{"compound": "hexagonal Ba-Sr-Al-Sn compound Ba2Sr3Al5Sn", "space_group": "P-6m2", "system": "Cd-on-Al substitution (3-fold site), 1 in 20", "method": "PBEsol", "remark": "doubtful", "electronic density of states near the Fermi level (within about 0.4 eV) [states/eV per atom]": 0.433}
{"compound": "Sc2TiRh5B2", "space_group": "P4/mbm", "system": "C substituting for B, 1 in 8", "method": "vdW-DF", "electronic density of states near the Fermi level (within about 0.4 eV) [states/eV per atom]": 0.358}
{"compound": "epsilon-dititanium nitride", "space_group": "P42/mnm", "system": "Hf-on-Ti substitution, 12.5% Hf", "method": "HSE06", "electronic density of states near the Fermi level (within about 0.4 eV) [states/eV per atom]": 0.335}
{"compound": "Pt3CuAl6", "space_group": "P3m1", "system": "neutral Cu-on-Al antisite (site 5 of 6), 40-atom cell", "method": "PBEsol", "electronic density of states near the Fermi level (within about 0.4 eV) [states/eV per atom]": 0.209}